formula & space group & case & theory & remark & result \\
\hline
W self-diffusion along the Σ5 (001) twist grain boundary in bcc W & - & - & PBEsol & the same calculation in r2SCAN missed its lab check & W vacancy formation energy 1.87 eV; W self-interstitial formation energy 1.91 eV \\
diamond(100)-(2×1), with one H on each dimer atom & - & etch step (*C)2(*CH)CH + H2O(g) → (*C)2CH(OH) + *CH2 (H2O breaking the C-C dimer bond), 1.01 nm² surface cell & r²SCAN+rVV10 & the saddle may be that of another motion; charges from the smooth valence density & total Bader charge of the gas-derived atoms at the transition state -0.48 e \\
α-cristobalite SiO$_2$(101) surface with 4.9 single silanol groups/nm² & - & reaction O-AlCl(OH)* + H2O → O-Al(OH)2* + HCl (co-reactant's ligand exchange; following O-H* + AlCl3 → O-AlCl2* + HCl and then O-AlCl2* + H2O → O-AlCl(OH)* + HCl; the grafted Al is bonded to one O and one OH of the surface), 1.63 nm² supercell & rev-vdW-DF2//r²SCAN+rVV10 & r2SCAN+rVV10 missed its lab check on barriers; a higher saddle may lie on the way & activation energy E$_a$ measured from the adsorbed state 0.92 eV; relative energy of the TS (separated reactants = 0) 0.01 eV; reverse barrier from an intermediate 0.60 eV; effective activation barrier E$_{eff}$ (maximum height of any state above any preceding state, desorption included) 1.24 eV \\
bixbyite Sc$_2$O$_3$ & - & Zr substitutional on Sc paired with a Zr substitutional on Sc (ZrSc–ZrSc), charge -2, on the Sc site with 6 O at 2.08 to 2.16 Å, atom: Zr with 6 O at 2.04 to 2.46 Å, part of the defect & r²SCAN ΔSCF & such values missed their lab check, which had only other elements; less sure, as charge may have moved towards the hole & Zr 3d BE shift referenced to the zirconium-on-scandium defect with charge +1 -3.02 eV; final-state contribution to the Zr 3d core-level shift relative to Zr on the Sc site in charge state +1 -1.24 eV \\
Ta(NH$_2$)I$_5$* → Ta(HI)(NH)I$_4$* on the N-terminated ε-TaN(10$\bar{1}$1) surface & - & - & rev-vdW-DF2 & this method puts whole depositions too far uphill & reaction energy relative to isolated adsorbed species, without coadsorbate interactions 0.94 eV \\
an O vacancy with 2 N in place of 2 O beside it near the interface of amorphous SiO2 on amorphous InGaZnO4 & - & 0.7 Å into the amorphous InGaZnO4 from interface 2 & r2SCAN & one site in one model; shallow levels aren't counted; its depth differs with its charge & equilibrium charge state for E$_F$ = E$_{VBM}$ of a-InGaZnO$_4$ 2 e; q(E$_F$ = E$_{CBM}$), a-InGaZnO$_4$ 1 e \\
the reaction MoO2Br2* + Si* → MoO2Br* + SiBr* on Mo/Si-terminated tetragonal MoSi2(110) & - & - & RPBE//rev-vdW-DF2 & - & activation energy relative to the separately adsorbed reactants 0.86 eV \\
amorphous HfO2 with 6.7 OH per nm² & - & band of the O-H stretch of OH bonded to two Hf (the lower in wavenumber of 2 such; one mode per cell) at the reacting site after the step O-HfCl3* + H2O → O-HfCl2(OH)* + HCl (earlier: HfCl4 binds at O-H and loses Cl as HCl), 1.2 nm² cell & r²SCAN+rVV10 & such values missed their lab check in r2SCAN+rVV10; one small patch, and a learned potential made the glass; the product may have lower forms & band position (harmonic approximation) 3711 cm-1; anharmonic frequency (Morse estimate) 3520 cm-1; harmonic band position after H → D exchange 2701 cm-1 \\
MgO & Fm-3m & F on O's site next to Ti on Mg's site, charge 0, spin 3/2, about Cs symmetry, nucleus: F with 3 Mg at 2.00 to 2.04 Å and 1 Ti at 2.28 Å, part of the defect, 2.28 Å from the atom with the most spin & r²SCAN on HSE06 geometries & - & net unpaired spin inside the atomic Voronoi polyhedron 0.116 electrons \\
the gas-phase addition MoO2Cl2 + N2H4 → MoO(NH2NH)(OH)Cl2 & - & - & ωB97X-D3(BJ) & - & distance in the product between the formerly bonded H and N atoms 3.75 Å \\
Sn on Ga's site near the interface of amorphous Al2O3 on amorphous InGaZnO4 & - & 0.4 Å into the amorphous InGaZnO4 from interface 2, at a site bonded to 5 O, Fermi level at the VBM of amorphous InGaZnO4, against grey Sn and α-Ga & r2SCAN & one site in one model; not checked against measurements & formation energy of the defect with charge q = +1 -0.92 eV \\
a Si dangling bond (backed by three Si) near the interface of HfO2 on Si(001) & - & 0.6 Å into the Si from interface 1, the upper (001) face of Si against HfO2, total charge 0, reaction: Si• + NH3 → Si-NH2 + H & r²SCAN+rVV10 & one path at one site in one model; the bonds that change differ from those named; the released atom ends up bonded, not free; the products have a lower arrangement; not checked against measurements & energy of the reaction-path end point relative to the neutral dangling bond and NH$_3$ at infinite separation 0.30 eV \\